{"compound": "interstitial H near the interface between nitrided SiO₂ and the polar faces of 4H-SiC", "system": "0.2 Å into the amorphous SiO2 from interface 2, the C face, (000-1), of 4H-SiC against nitrided SiO2, bonded to 1 N at charge +1, bonded to 1 C at charge -1", "method": "HSE06", "remark": "one site in one model; its rebonding leaves an atom further out short of a bond; this method missed its lab check", "C1̄3 Fermi contact hyperfine constant A_iso of the most spin-polarized atom, charge state 0 [MHz]": 101.3}